Compound  Case  Theory  Remark  Result
pristine TiN(100)  reaction RuO4 → RuO3* + O* at a full inhibitor layer of trimethoxy(propyl)silane (bound by Si(nPr)(OMe)3 → SiC5H13O2* + CH3O*; 1.7 per nm²), less one molecule per cell,, surface cell area 1.78 nm², p = 10 Pa  transition-state theory on rev-vdW-DF2//r²SCAN+rVV10  not checked against measurements; from a constrained structure, not a true saddle; other bonds change too; with estimated vibrations  log10 of the reverse rate constant in s⁻¹ (250 °C) 4.8
bare molybdenum(110)  reaction HfCl4 → HfCl3* + Cl* at a full inhibitor layer of butanal (bound by butanal → C4H7O* + ½ H2; 5.9 per nm²), surface cell area 1.54 nm², p = 10 Pa  transition-state theory on rev-vdW-DF2//r²SCAN+rVV10  not checked against measurements; a product has no bond to the surface, and might desorb; from a constrained structure, not a true saddle; includes a rearrangement of the surface; the top may be a constrained point on the way into the layer; with estimated vibrations  log10 of the reverse rate constant in s⁻¹ (250 °C) -0.3
bare tungsten(110)  reaction Ru(EtCp)(dmpd) → Ru(dmpd)* + EtCp* (Ru(EtCp)(dmpd) = (2,4-dimethylpentadienyl)(ethylcyclopentadienyl)ruthenium), surface cell area 1.13 nm², p = 10 Pa  transition-state theory on r²SCAN+rVV10  this method missed its lab check on sticking probabilities; a higher saddle may lie on the way; crowded by its periodic images; the saddle may be that of another motion  log10 of the reverse rate constant in s⁻¹ (250 °C) -3.1; log10 of the reaction probability per collision (250 °C) 0.0
fluorine-functionalized amorphous HfO₂ at a coverage of 6.7 F/nm²  reaction F* + aniline → NHPh* + HF, surface cell area 1.19 nm², p = 10 Pa  transition-state theory on ωB97M-V//r²SCAN+rVV10  r2SCAN+rVV10 missed its lab check on sticking probabilities; one patch of a glass that a learned potential made; the slab has a lower form  log10 of the reverse rate constant in s⁻¹ (250 °C) 6.5; log10 of the reaction probability per collision (250 °C) -10.7
bare ruthenium(0001)  reaction MoCl5 → MoCl4* + Cl* at a full inhibitor layer of acetylacetone (enol) (bound by Hacac → C5H7O2* + ½ H2; 2.5 per nm²), less one molecule per cell,, surface cell area 1.57 nm², p = 10 Pa  transition-state theory on r²SCAN+rVV10  not checked against measurements; with estimated vibrations  log10 of the reverse rate constant in s⁻¹ (400 °C) 8.2; log10 of the reaction probability per collision (400 °C) 0.0